Calculated properties

Crystal  Symmetry  Case  Functional  Remark  Result
ordered Cd0.4Zn0.6Se0.3S0.1Te0.6  Cm  -  DFT-PBEsol  -  V/N 28 Å³/atom
SrCu4As2  P4_2/mnm  -  DFT-r2SCAN  -  mean density of states in a window of roughly ±0.4 eV centred on EF 0.226 states/eV per atom
LaNi2Al3  P6/mmm  -  DFT-r2SCAN  -  cell length a 5.378 Å; cell length c 4.031 Å
MoGeSi  P4/nmm  -  DFT (LDA)  -  mean density of states in a window of roughly ±0.2 eV centred on EF 0.133 states/eV per atom
A15 Cr3Si  -  substitutional niobium on the silicon site (Nb_Si), 1-in-8 replacement  MS1  -  energy of substitution 2.9 eV
TaPt6Al  P4/mmm  neutral aluminum-site vacancy (V_Al), pure-element reservoirs, 32-atom supercell  DFT-HSE06  doubtful: it includes the strain energy of another functional's geometry  energy of formation 3.3 eV
Zr2PtGa2  P4/mbm  -  DFT-r2SCAN  -  V/N 18 Å³/atom
Pd3Ni  P4/mmm  -  DFT-r2SCAN  -  mean density of states in a window of roughly ±0.4 eV centred on EF 0.989 states/eV per atom; spin polarization around the Fermi energy -50.44 %; largest on-site spin moment 1.097 μ_B
SrScCuSeTe2 (110) surface  Cmcm  7.9 Å thick film  TM  -  ionization potential (IP) 4.8 eV
V13Mo3  Amm2  neutral Mo vacancy (next to 3 Mo and 11 V), 32-atom cell  DFT-PBEsol  -  mean density of states in a window of roughly ±0.4 eV centred on EF 1.337 states/eV per atom
BaMg9Al3  P-1  neutral aluminum-site vacancy (V_Al) (next to 10 Mg), pure-element reservoirs, 26-atom supercell  PET-OMAD-S (machine-learned potential)  -  energy of formation 0.7 eV
Ca4SO3Cl4  C2  -  HSE06+D3  -  average nearest-neighbor distance for oxygen atoms 1.540 Å; average nearest-neighbor distance for sulfur atoms 1.658 Å